Relaxed structures from a DFT study of these cases:
- tetrakis(dimethylamido)hafnium adsorbed on a full inhibitor layer of octylphosphonic acid (bound by OctPO3H2 → PC8H18O3* + ½ H2; 5.4 per nm²) on bare Cu(111)
- the reaction Hf(NMe2)4 → Hf(NMe2)3* + NMe2* (Hf(NMe2)4 = tetrakis(dimethylamido)hafnium) at a full inhibitor layer of octylphosphonic acid (bound by OctPO3H2 → PC8H18O3* + ½ H2; 5.4 per nm²) on bare Cu(111)
- the reaction Hf(NMe2)4 → C8H23HfN4* + H* (by C-H scission; Hf(NMe2)4 = tetrakis(dimethylamido)hafnium) at a full inhibitor layer of octylphosphonic acid (bound by OctPO3H2 → PC8H18O3* + ½ H2; 5.4 per nm²) on bare Cu(111)
- the reaction [C8H17O3P]H* + Hf(NMe2)4 → [C8H17O3P]Hf(NMe2)3* + HNMe2 (Hf(NMe2)4 = tetrakis(dimethylamido)hafnium) at a full inhibitor layer of octylphosphonic acid (bound by OctPO3H2 → PC8H18O3* + ½ H2; 5.4 per nm²) on bare Cu(111)
- tetrakis(dimethylamido)hafnium adsorbed on a full inhibitor layer of octylphosphonic acid (bound by OctPO3H2 → PC8H18O3* + ½ H2; 5.4 per nm²), less one molecule per cell, on bare Cu(111)
- the reaction [C8H17O3P]H* + Hf(NMe2)4 → [C8H17O3P]Hf(NMe2)3* + HNMe2 (Hf(NMe2)4 = tetrakis(dimethylamido)hafnium) at a full inhibitor layer of octylphosphonic acid (bound by OctPO3H2 → PC8H18O3* + ½ H2; 5.4 per nm²), less one molecule per cell, on bare Cu(111)
- the reaction Hf(NMe2)4 → C8H23HfN4* + H* (by C-H scission; Hf(NMe2)4 = tetrakis(dimethylamido)hafnium) at a full inhibitor layer of octylphosphonic acid (bound by OctPO3H2 → PC8H18O3* + ½ H2; 5.4 per nm²), less one molecule per cell, on bare Cu(111)
- the reaction Hf(NMe2)4 → Hf(NMe2)3* + NMe2* (Hf(NMe2)4 = tetrakis(dimethylamido)hafnium) at a full inhibitor layer of octylphosphonic acid (bound by OctPO3H2 → PC8H18O3* + ½ H2; 5.4 per nm²), less one molecule per cell, on bare Cu(111)

They can include metastable forms and reference structures, such as a clean host or a free molecule. Learned potentials proposed many of the starting structures, and made any amorphous part.

A slab (C64Cu108H150HfN4O21P7), relaxed in r2SCAN+rVV10 with the first 54 atoms held:
355
Lattice="13.0813 0 0 -6.5407 11.3288 0 0 0 37.5" pbc="T T F"
Cu 2.907 0 6
Cu 7.267 0 6
Cu 11.628 0 6
Cu 0.727 1.259 6
Cu 5.087 1.259 6
Cu 9.448 1.259 6
Cu -1.454 2.518 6
Cu 2.907 2.518 6
Cu 7.267 2.518 6
Cu 0.727 3.776 6
Cu 5.087 3.776 6
Cu 9.448 3.776 6
Cu -1.454 5.035 6
Cu 2.907 5.035 6
Cu 7.267 5.035 6
Cu -3.634 6.294 6
Cu 0.727 6.294 6
Cu 5.087 6.294 6
Cu -1.454 7.553 6
Cu 2.907 7.553 6
Cu 7.267 7.553 6
Cu -3.634 8.811 6
Cu 0.727 8.811 6
Cu 5.087 8.811 6
Cu -5.814 10.07 6
Cu -1.453 10.07 6
Cu 2.907 10.07 6
Cu 1.454 0 8.056
Cu 5.814 0 8.056
Cu 10.174 0 8.056
Cu -0.727 1.259 8.056
Cu 3.634 1.259 8.056
Cu 7.994 1.259 8.056
Cu 1.454 2.518 8.056
Cu 5.814 2.518 8.056
Cu 10.174 2.518 8.056
Cu -0.727 3.776 8.056
Cu 3.634 3.776 8.056
Cu 7.994 3.776 8.056
Cu -2.907 5.035 8.056
Cu 1.454 5.035 8.056
Cu 5.814 5.035 8.056
Cu -0.727 6.294 8.056
Cu 3.634 6.294 8.056
Cu 7.994 6.294 8.056
Cu -2.907 7.553 8.056
Cu 1.454 7.553 8.056
Cu 5.814 7.553 8.056
Cu -5.087 8.811 8.056
Cu -0.727 8.811 8.056
Cu 3.634 8.811 8.056
Cu -2.907 10.07 8.056
Cu 1.454 10.07 8.056
Cu 5.814 10.07 8.056
Cu 4.334 0.007 10.116
Cu 2.172 1.234 10.085
Cu 10.909 1.239 10.115
Cu 6.526 1.259 10.123
Cu -0.012 2.52 10.095
Cu 4.353 2.49 10.088
Cu 8.705 2.511 10.116
Cu 10.891 3.731 10.107
Cu 2.175 3.775 10.115
Cu 6.536 3.75 10.096
Cu 0.008 5.013 10.087
Cu 4.349 5.033 10.1
Cu 8.722 5.011 10.083
Cu -2.192 6.292 10.094
Cu 6.533 6.291 10.103
Cu -0.015 7.543 10.077
Cu 4.34 7.522 10.142
Cu 8.71 7.558 10.096
Cu -2.191 8.798 10.097
Cu 2.177 8.774 10.131
Cu 6.541 8.793 10.14
Cu 4.338 10.047 10.074
Cu -0.003 10.05 10.075
Cu 2.177 11.305 10.086
Cu 6.521 11.281 10.102
Cu 2.188 6.271 10.158
Cu -4.374 10.064 10.176
Cu 0.709 1.232 12.029
Cu 5.072 3.744 12.05
Cu -1.466 5.016 12.048
Cu 9.416 1.223 12.082
Cu 2.885 2.489 12.073
Cu 7.253 4.986 12.061
Cu 0.679 6.262 12.078
Cu 9.43 6.254 12.071
Cu -1.495 7.521 12.146
Cu 0.668 8.841 12.119
Cu 5.046 8.777 12.082
Cu -1.442 10.1 12.053
Cu 2.847 10.062 12.146
Cu 0.728 11.305 12.094
Cu 5.046 11.306 12.116
Cu 2.876 0.02 12.229
Cu 5.1 1.257 12.186
Cu 7.279 2.503 12.2
Cu 11.625 2.461 12.192
Cu 0.713 3.76 12.155
Cu 9.488 3.774 12.161
Cu 2.914 5 12.213
Cu 5.118 6.275 12.165
Cu 2.876 7.528 12.242
Cu 7.285 7.557 12.157
Cu -3.583 8.839 12.155
Cu 7.26 10.06 12.239
O 0.069 7.549 13.722
O 4.493 10.011 13.738
O 8.222 6.758 13.869
O 5.089 1.367 14.144
O 3.482 4.41 14.091
O 5.393 6.062 14.148
O -2.985 8.438 14.1
O 2.77 0.319 14.249
O -1.138 2.052 14.235
O 7.415 2.675 14.194
O 0.708 3.773 14.152
O 9.622 3.96 14.213
O 2.537 7.73 14.22
O 6.966 10.103 14.216
H 10.512 1.678 14.716
H 5.518 7.467 14.749
H 1.068 5.168 14.828
P -3.804 7.351 14.807
P 1.171 7.411 14.799
H -2.258 9.626 14.793
P 5.603 9.755 14.786
P 4.136 0.492 14.927
O 9.534 1.534 14.922
P 8.744 2.903 14.887
H 6.042 3.334 14.922
P 4.583 5.023 14.942
H 9.994 5.3 14.869
H 1.547 1.115 14.98
P -0.009 2.737 15.01
O -1.749 10.405 15.178
O -2.868 6.188 15.303
O 5.549 8.293 15.332
O 1.109 5.974 15.424
O 5.519 3.909 15.543
O 0.973 1.667 15.598
H 7.915 8.862 15.934
H 0.636 9.46 15.861
H 11.778 0.395 16.046
H -1.257 4.398 16.086
H 3.417 6.658 16.151
C 0.787 8.437 16.221
C -4.492 8.079 16.284
C 5.277 10.665 16.293
H 3.391 2.164 16.368
H -1.324 8.054 16.396
C 3.885 1.206 16.548
C -0.594 3.611 16.462
H 7.741 4.275 16.468
C 4.027 5.807 16.454
H 3.136 10.551 16.469
C 8.395 3.404 16.565
H 7.217 6.459 16.654
H 6.98 1.783 16.791
H -3.661 8.586 16.786
H 0.281 4.135 16.862
H 2.52 4.33 16.914
H 4.926 6.225 16.918
H 1.683 8.443 16.85
H 6.165 10.527 16.923
H -4.305 11.19 16.945
H 4.864 1.441 16.974
H 9.316 3.75 17.038
C -0.429 7.942 17.012
H 3.976 9.111 17.024
C 4.015 10.205 17.022
H 10.939 2.281 17.173
H -0.328 6.868 17.2
C 7.895 7.101 17.228
C 7.703 2.329 17.407
C 3.288 4.908 17.439
C 3.055 0.338 17.495
C -1.273 2.817 17.569
H 8.44 1.588 17.739
H 8.644 6.443 17.685
H 6.264 8.346 17.835
H 3.984 4.18 17.871
H -2.865 10.855 17.893
H -0.593 2.049 17.958
H 1.87 6.373 18.095
H 1.851 1.955 18.191
H 6.185 3.594 18.207
H -0.745 9.736 18.175
H -2.304 4.572 18.266
C 7.106 7.827 18.309
C -0.617 8.658 18.345
H 10.538 0.465 18.487
C 2.638 5.731 18.544
C 3.965 10.7 18.461
C 2.468 1.162 18.63
C 6.991 2.96 18.596
H -2.727 8.269 18.567
C -1.714 3.749 18.694
H 1.829 10.585 18.719
H 7.735 8.608 18.758
H 0.295 8.55 18.946
H 6.024 6.078 18.968
H 3.386 6.407 18.982
H 4.869 10.36 18.986
H 5.78 1.238 19.082
H 7.679 3.639 19.118
H -0.83 4.23 19.133
C -1.802 8.112 19.136
H 2.683 9.113 19.137
H -5.698 11.148 19.053
H 3.274 1.673 19.175
H 1.333 4.154 19.21
H -1.698 7.022 19.236
C 2.736 10.209 19.211
H 9.714 2.535 19.34
C 6.581 6.915 19.41
C 1.627 0.354 19.606
C 6.418 1.969 19.598
C 2.013 4.894 19.649
C 10.561 3.068 19.788
H 7.426 6.463 19.947
H 4.828 8.075 19.857
H 7.233 1.389 20.051
H -4.294 10.907 20.08
H 0.372 1.992 20.193
H 4.808 3.246 20.204
H 2.792 4.312 20.158
H 0.454 6.285 20.165
H 11.172 2.298 20.277
H 9.396 4.789 20.317
C 5.687 7.653 20.397
H -2.014 9.823 20.428
C -1.964 8.728 20.52
C 0.986 1.222 20.678
C 5.609 2.667 20.683
C 1.262 5.738 20.671
H -4.094 8.455 20.661
C 2.73 10.605 20.68
H 9.335 0.369 20.769
C 10.034 4.05 20.823
H 6.233 8.515 20.806
H 0.598 10.519 20.987
H 4.631 5.925 21.131
H 1.94 6.505 21.069
H -1.07 8.52 21.12
H 5.85 11.28 21.125
H 4.387 0.97 21.186
H 1.768 1.769 21.219
H 6.24 3.407 21.194
H -2.214 4.622 21.25
H 3.637 10.212 21.157
H -3.163 7.133 21.337
C -3.201 8.229 21.257
H 1.428 9.012 21.302
H 0.003 4.166 21.432
C 1.509 10.1 21.434
H 8.458 2.757 21.512
C 5.183 6.783 21.539
C 0.126 0.448 21.666
C 4.994 1.724 21.707
C 0.682 4.933 21.824
C 9.244 3.392 21.944
H 3.443 7.965 21.975
H 6.039 6.36 22.082
H -5.821 10.973 22.123
H 5.787 1.167 22.224
H 3.41 3.085 22.194
H -0.97 2.18 22.3
H 1.486 4.382 22.33
H 7.951 5.06 22.307
H -0.87 6.329 22.345
H 9.896 2.716 22.511
C 4.293 7.535 22.519
C -3.364 8.831 22.648
H -3.35 9.924 22.567
C 4.12 2.442 22.729
C -0.457 1.33 22.763
C -0.051 5.794 22.844
H 7.557 8.654 22.753
C 8.608 4.401 22.888
H 4.848 8.388 22.93
C 1.544 10.418 22.922
H 2.72 0.823 23.041
H 8.152 0.176 23.062
H 10.801 0.218 23.104
H 0.635 6.566 23.211
H 0.362 1.763 23.349
H 4.739 3.12 23.33
H 9.389 5.046 23.308
H 3.209 5.81 23.262
C -4.644 8.383 23.343
H -2.496 8.564 23.261
H -0.592 10.323 23.308
H 2.461 10.001 23.354
H 8.421 7.298 23.473
H 0.249 8.792 23.532
C 3.357 1.485 23.632
H 7.044 3.086 23.603
C 11.656 0.589 23.673
H -1.291 4.22 23.682
C 3.788 6.653 23.651
C 0.337 9.873 23.671
C 7.817 3.744 24.009
C -0.591 4.991 24.019
H 5.598 11.058 24.146
H 4.034 0.854 24.216
H 4.623 6.24 24.222
H 2.714 2.01 24.343
H 3.15 7.205 24.345
H -4.751 8.841 24.328
H 11.274 1.232 24.47
H 0.221 4.484 24.547
H 8.465 3.133 24.643
H 7.325 4.482 24.647
H -1.114 5.625 24.738
H 0.408 10.068 24.742
H 1.273 0.129 25.045
H 6.097 1.147 25.088
H 0.223 2.297 25.637
H 3.603 3.641 25.672
H -1.575 10.327 26.007
C 6.085 1.508 26.129
H 5.996 2.596 26.099
C -5.072 11.317 26.12
H 2.735 5.073 26.241
H -4.175 10.696 26.204
H 4.505 5.004 26.345
C 3.587 4.408 26.458
H -5.917 10.741 26.53
H 7.068 1.264 26.562
C 0.469 2.086 26.689
N 1.643 1.248 26.807
N 5.007 0.932 26.896
C -1.443 10.817 26.984
H -0.419 1.61 27.134
H 0.625 3.044 27.193
H -0.47 10.496 27.385
H -2.212 10.42 27.658
Hf 3.369 1.783 27.761
N 3.491 3.806 27.772
H 2.614 5.477 28.723
C 3.47 4.792 28.826
H 4.379 5.411 28.821
N 3.244 1.142 29.687
H 1.15 1.154 29.818
H 3.398 4.303 29.798
H 5.328 0.956 29.884
C 2.023 0.902 30.425
C 4.416 0.785 30.462
H -4.612 11.175 30.725
H -2.14 11.054 30.761
H 1.98 1.504 31.345
H 4.488 1.38 31.385

A slab (C64Cu108H150HfN4O21P7), relaxed in r2SCAN+rVV10 with the first 54 atoms held:
355
Lattice="13.0813 0 0 -6.5407 11.3288 0 0 0 37.5" pbc="T T F"
Cu 2.907 0 6
Cu 7.267 0 6
Cu 11.628 0 6
Cu 0.727 1.259 6
Cu 5.087 1.259 6
Cu 9.448 1.259 6
Cu -1.454 2.518 6
Cu 2.907 2.518 6
Cu 7.267 2.518 6
Cu 0.727 3.776 6
Cu 5.087 3.776 6
Cu 9.448 3.776 6
Cu -1.454 5.035 6
Cu 2.907 5.035 6
Cu 7.267 5.035 6
Cu -3.634 6.294 6
Cu 0.727 6.294 6
Cu 5.087 6.294 6
Cu -1.454 7.553 6
Cu 2.907 7.553 6
Cu 7.267 7.553 6
Cu -3.634 8.811 6
Cu 0.727 8.811 6
Cu 5.087 8.811 6
Cu -5.814 10.07 6
Cu -1.453 10.07 6
Cu 2.907 10.07 6
Cu 1.454 0 8.056
Cu 5.814 0 8.056
Cu 10.174 0 8.056
Cu -0.727 1.259 8.056
Cu 3.634 1.259 8.056
Cu 7.994 1.259 8.056
Cu 1.454 2.518 8.056
Cu 5.814 2.518 8.056
Cu 10.174 2.518 8.056
Cu -0.727 3.776 8.056
Cu 3.634 3.776 8.056
Cu 7.994 3.776 8.056
Cu -2.907 5.035 8.056
Cu 1.454 5.035 8.056
Cu 5.814 5.035 8.056
Cu -0.727 6.294 8.056
Cu 3.634 6.294 8.056
Cu 7.994 6.294 8.056
Cu -2.907 7.553 8.056
Cu 1.454 7.553 8.056
Cu 5.814 7.553 8.056
Cu -5.087 8.811 8.056
Cu -0.727 8.811 8.056
Cu 3.634 8.811 8.056
Cu -2.907 10.07 8.056
Cu 1.454 10.07 8.056
Cu 5.814 10.07 8.056
Cu 4.332 0.008 10.124
Cu 2.168 1.233 10.086
Cu 10.91 1.237 10.113
Cu 6.52 1.257 10.122
Cu -0.013 2.519 10.096
Cu 4.349 2.49 10.084
Cu 8.707 2.51 10.108
Cu 6.543 3.749 10.094
Cu 10.889 3.73 10.108
Cu 2.171 3.775 10.111
Cu 0.006 5.015 10.086
Cu 4.347 5.033 10.094
Cu 8.721 5.009 10.085
Cu -2.193 6.291 10.093
Cu 6.532 6.287 10.106
Cu -0.017 7.544 10.075
Cu 4.339 7.521 10.144
Cu 8.709 7.557 10.097
Cu -2.195 8.799 10.103
Cu 2.174 8.774 10.13
Cu 6.539 8.792 10.14
Cu -0.009 10.05 10.078
Cu 4.336 10.046 10.075
Cu 2.173 11.304 10.084
Cu 6.521 11.28 10.107
Cu 2.184 6.273 10.154
Cu -4.376 10.06 10.179
Cu 0.706 1.232 12.036
Cu 5.083 3.746 12.033
Cu -1.468 5.013 12.048
Cu 9.42 1.217 12.07
Cu 2.883 2.494 12.068
Cu 7.255 4.98 12.072
Cu 0.677 6.267 12.078
Cu 9.436 6.253 12.068
Cu -1.493 7.52 12.142
Cu 0.665 8.841 12.118
Cu 5.044 8.774 12.084
Cu -1.447 10.106 12.068
Cu 2.844 10.06 12.144
Cu 0.72 11.303 12.093
Cu 5.044 11.302 12.122
Cu 2.87 0.02 12.227
Cu 5.091 1.268 12.2
Cu 7.279 2.496 12.184
Cu 11.624 2.457 12.189
Cu 0.71 3.762 12.152
Cu 9.486 3.768 12.163
Cu 2.91 5 12.195
Cu 5.114 6.268 12.167
Cu 2.873 7.531 12.243
Cu 7.279 7.554 12.152
Cu -3.585 8.833 12.168
Cu 7.256 10.056 12.246
O 0.064 7.547 13.724
O 4.495 10.02 13.743
O 8.189 6.729 13.848
O 7.527 2.389 14.124
O 0.654 3.848 14.146
O 3.367 4.441 14.087
O -3.038 8.423 14.131
O 5.011 1.472 14.205
O -1.076 2.026 14.226
O 9.599 3.887 14.198
O 5.351 6.023 14.15
O 2.532 7.759 14.22
O 6.967 10.059 14.226
O 2.738 0.322 14.257
H 5.468 7.442 14.741
H -2.264 9.621 14.735
H 10.629 1.657 14.769
H 1.055 5.199 14.843
H 9.945 5.244 14.846
P -3.845 7.308 14.806
P 1.17 7.433 14.803
P 5.597 9.732 14.791
P 4.104 0.484 14.924
P 8.774 2.779 14.874
H 5.379 2.944 14.89
P 4.517 4.984 14.917
H 1.552 1.19 15.009
P -0.01 2.787 15.017
O -1.705 10.417 15.007
O 9.673 1.492 15.053
O -2.904 6.136 15.27
O 5.51 8.266 15.323
O 5.422 3.794 15.413
O 1.121 6.005 15.443
O 1.023 1.778 15.629
H 0.622 9.491 15.848
H 7.859 8.781 15.955
H 11.85 0.364 16.099
H -1.347 4.397 16.055
H 3.454 6.637 16.192
C 0.772 8.47 16.214
H 7.606 4.157 16.324
C -4.547 7.994 16.295
C 5.3 10.626 16.316
H -1.335 8.051 16.367
H 3.446 2.068 16.503
C 8.319 3.347 16.501
C -0.646 3.654 16.45
C 4.03 5.751 16.46
H 3.156 10.587 16.486
C 3.875 1.066 16.6
H 7.182 6.349 16.633
H 6.98 1.68 16.793
H 0.203 4.235 16.829
H -3.722 8.497 16.811
H 2.49 4.295 16.884
H 4.953 6.115 16.924
H 1.664 8.483 16.851
H 6.179 10.428 16.942
H -4.441 11.196 16.896
H 9.198 3.783 16.983
C -0.446 7.972 16.999
H 3.945 9.108 17.021
C 4.02 10.201 17.036
H 4.864 1.191 17.051
H 10.959 2.273 17.219
H -0.327 6.905 17.213
C 7.836 7.002 17.221
C 7.678 2.281 17.387
C 3.263 4.853 17.425
C 2.972 0.193 17.472
C -1.28 2.867 17.59
H 8.585 6.355 17.693
H 8.446 1.59 17.752
H 6.167 8.212 17.792
H -3.033 10.613 17.772
H 3.941 4.107 17.855
H -0.558 2.155 18.008
H 6.11 3.519 18.129
H 1.875 6.343 18.086
H -0.851 9.78 18.113
H -2.422 4.577 18.218
C 7.014 7.721 18.284
C -0.67 8.714 18.313
H 2.058 1.904 18.371
H 10.596 0.437 18.527
C 6.943 2.938 18.545
C 2.619 5.672 18.535
H -2.74 8.136 18.514
C 3.982 10.673 18.484
C 2.503 0.957 18.702
C -1.768 3.822 18.676
H 7.617 8.525 18.727
H 1.84 10.619 18.716
H 0.245 8.67 18.916
H -5.946 11.327 18.945
H 7.605 3.67 19.027
H 5.955 5.965 18.97
H 3.377 6.32 18.994
H 4.867 10.29 19.009
H 5.831 1.18 19.132
H -0.916 4.387 19.074
C -1.826 8.131 19.12
H 2.647 9.123 19.143
H 1.243 4.138 19.158
C 2.73 10.217 19.219
H 3.37 1.227 19.319
H -1.621 7.072 19.33
H 9.771 2.515 19.411
C 6.496 6.82 19.397
C 1.489 0.204 19.548
C 6.419 1.98 19.602
C 1.954 4.838 19.618
C 10.571 3.146 19.819
H 4.728 7.972 19.804
H -4.647 10.553 19.836
H 7.344 6.392 19.95
H 7.262 1.479 20.095
H 4.69 3.132 20.13
H 2.704 4.212 20.119
H 0.466 6.298 20.143
H 9.299 4.823 20.232
H -2.298 9.922 20.218
H 11.249 2.467 20.355
C 5.586 7.571 20.36
C -2.103 8.861 20.43
H 0.773 1.986 20.514
H -4.159 8.229 20.545
C 5.564 2.699 20.636
C 1.234 5.696 20.649
H 6.12 8.45 20.746
C 2.71 10.612 20.689
H 9.335 0.376 20.779
C 1.096 0.976 20.799
C 9.964 4.148 20.789
H 0.572 10.57 20.943
H 12.165 0.251 21.024
H 6.123 3.553 21.042
H 4.517 5.87 21.139
H 1.945 6.417 21.074
H -1.206 8.84 21.06
H -2.327 4.788 21.2
C -3.28 8.274 21.202
H 3.599 10.203 21.184
H 1.363 9.05 21.302
H 4.609 0.913 21.372
H 1.986 1.114 21.427
H -0.115 4.174 21.35
C 1.461 10.139 21.42
H 8.409 2.85 21.513
C 5.08 6.732 21.524
H -3.058 7.233 21.472
C 0.003 0.31 21.62
C 5.099 1.811 21.777
C 0.587 4.904 21.774
H 6.829 10.6 21.837
C 9.181 3.51 21.928
H 3.367 7.961 21.928
H 5.932 6.313 22.075
H 3.251 2.827 22.177
H 7.903 5.205 22.216
H -0.877 6.406 22.235
H -3.89 10.089 22.171
H 5.973 1.445 22.333
H 1.349 4.311 22.3
H 9.843 2.864 22.521
C 4.203 7.524 22.485
C -3.641 9.059 22.457
H 7.401 8.329 22.577
H -0.538 2.077 22.72
C 4.14 2.508 22.734
C 8.523 4.543 22.833
C -0.147 5.787 22.774
C -0.282 1.032 22.93
H 4.776 8.373 22.878
C 1.457 10.483 22.904
H 8.105 0.24 23.022
H 4.602 3.427 23.115
H -2.763 9.129 23.11
H 10.73 0.44 23.196
H 0.567 6.488 23.224
C -4.805 8.442 23.222
H -0.695 10.466 23.168
H 9.299 5.182 23.27
H 3.079 5.841 23.256
H -1.561 4.281 23.432
H 2.34 10.039 23.379
H 3.312 0.67 23.521
H 0.637 1.063 23.529
H 6.883 3.304 23.518
H 0.082 8.925 23.524
C 3.669 6.681 23.633
H 8.535 7.448 23.595
C 0.194 10.01 23.611
C 11.682 0.38 23.73
C 3.734 1.608 23.892
C 7.677 3.927 23.937
C -0.85 4.991 23.863
H 5.353 10.648 23.901
H -5.099 9.055 24.077
H 4.485 6.265 24.23
H 3.032 7.265 24.301
H 4.604 1.351 24.502
H 2.987 2.07 24.542
H -0.139 4.414 24.462
H -1.406 5.644 24.54
H 8.283 3.293 24.588
H 7.206 4.691 24.56
H 11.562 0.858 24.704
H 0.204 10.261 24.674
H -4.505 10.986 25.302
H 1.82 5.294 25.363
H 10.184 2.342 25.558
H -6.2 11.087 25.806
H 2.802 3.935 25.934
H -1.982 3.77 26.05
C -5.172 11.069 26.173
C 2.154 4.752 26.259
C 10.635 2.854 26.421
H 3.757 0.872 26.696
H -0.271 5.876 26.657
H 10.573 0.192 26.801
H -5.036 10.152 26.768
N 1.653 0.925 26.947
H 2.762 5.453 26.851
N 1.037 4.243 27.018
N 11.607 2.019 27.088
H 9.809 3.137 27.093
C 2.999 0.903 27.491
C 0.165 5.303 27.488
C 11 0.809 27.607
Hf 0.452 2.408 27.643
H 3.163 0.029 28.139
H 11.74 0.189 28.126
H 3.191 1.797 28.095
H -0.673 4.893 28.069
H 0.695 6.013 28.14
H 10.191 1.025 28.321
H 0.569 0.212 29.665
N 0.653 2.314 29.678
H 0.852 4.367 30.071
C 0.635 1.043 30.373
C 0.807 3.414 30.603
H 1.552 0.894 30.964
H -0.215 0.961 31.066
H 1.733 3.32 31.191
H -0.025 3.469 31.322
